Calculated properties

Within MACE-MPA-0 (machine-learned potential), the (0001) surface of ilmenite-type LiNbO3 [R-3] (14.2 Å film) is found to have a specific surface energy of 0.4 J/m2. The Ge_Ga defect (next to 1 Ga, 2 Se and 1 Te) in Ga3Te2Se [No. 12] (on 1 of 18 sublattice sites) was studied in PBE+D3(BJ), where its substitution energy equals 1.2 eV. The (11-20) face of CdZnTe2 [No. 156] (t_film = 9.0 Å) was studied in HSE06@PBE, where its calculated bandgap energy equals 2.4 eV. The Sb_Sc^× defect in ScGe2SbTe5 [No. 156] (36-atom simulation cell) was studied in r2SCAN+rVV10, where its calculated widest gap in the density of states around E_F equals 0.560 eV and its calculated energy gap between occupied and unoccupied states equals 0.560 eV. Within PBE, CsRbH2 [No. 123] is found to have an atomic volume of 29 A^3/atom. Within TPSS, the (11-20) surface of CaPbTe2 [R-3m] (9.0 Å film) is found to have an ionization potential (IP) of 4.7 eV. The (100) surface of InBiGaAlSb4 [I-4] (15.9 Å film) was studied in r2SCAN (remark: doubtful: it includes the strain energy of another functional's geometry), where its specific surface energy equals 0.4 J/m2. Within PET-MAD-S 1.6 (machine-learned potential), Mo3InSe3 [No. 176] is found to have an E_f of -0.5 eV atom⁻¹. The (11-20) face of LiZnSb [No. 186] (t_film = 4.3 Å) was studied in PET-OMAD-S (machine-learned potential), where its specific surface energy equals 0.6 J/m2. Within PET-OMat-S (machine-learned potential), the (001) surface of NiB [Cmcm] (5.9 Å film) is found to have a specific surface energy of 2.4 J/m2. Within r2SCAN, the (100) face of Ga2Al3Sb5 [No. 44] (t_film = 4.4 Å) is found to have an ionization potential (IP) of 5.2 eV. Within HSE06, the (100) face of InGa2As3 [No. 119] (t_film = 10.4 Å) is found to have an ionization potential (IP) of 5.2 eV. The (11-20) surface of AgInTe2 [R3m] (8.8 Å film) was studied in PW91, where its conduction band minimum below the vacuum level equals 4.4 eV. CoAgAl4 [No. 166] was studied in PBE, where its lattice parameter a equals 4.139 angstrom and its unit cell dimension c equals 20.69 angstrom. Within PBE, the (11-20) face of LiGaS2 [No. 160] (t_film = 5.4 Å) is found to have a conduction band minimum below the vacuum level of 3.8 eV. The (001) face of cubic SrSi2 (t_film = 6.5 Å) was studied in PET-OMAD-S (machine-learned potential), where its specific surface energy equals 0.8 J/m2. Within PBE+D3(BJ), the P_S defect (site 3 of 3) in HfZrS3Se [No. 6] (on 1 of 12 sublattice sites) is found to have a lattice parameter a of 5.793 angstrom, a b of 3.638 angstrom, a unit cell dimension c of 6.297 angstrom, a mean dopant–neighbour distance over the 3 closest atoms of 2.557 angstrom and a change in cell volume per atom of -1.215 %. Within PBEsol+D3(BJ), the (10-10) face of CdAl [No. 166] (t_film = 3.4 Å) is found to have a work function φ of 4.3 eV. Within PET-OMAD-S+D3(BJ) (machine-learned potential), ScGa2In3N6 [No. 12] is found to have an isotropic aggregate V_S of 3.676 km s⁻¹ and an elastic Debye temperature θ_D of 547.5 K. Within HSE06+D3(BJ), the (0001) surface of α-quartz SiO2 [P3121] (5.5 Å film) is found to have a conduction band minimum below the vacuum level of 4.2 eV. When SiO2 (phase not stated) is measured, the electron affinity is 0.9 eV. The In_Al defect in ZnAl2O4 spinel (on 1 of 8 sublattice sites) was studied in PET-MAD-S 1.6 (machine-learned potential), where its substitution energy equals 4.6 eV. Within PBEsol, the Ge_In defect in wurtzite InN [No. 186] (on 1 of 18 sublattice sites) is found to have a substitution energy of -0.3 eV. Within HSE06@PBE, a two-dimensional structure of WMoO6 [No. 6] (2-layer slab) (remark: doubtful) is found to have an ionization potential (IP) of 8.8 eV. Within SevenNet-l3i5 (machine-learned potential), Sc2AlInGa2N6 [No. 5] is found to have an atomic volume of 11 A^3/atom.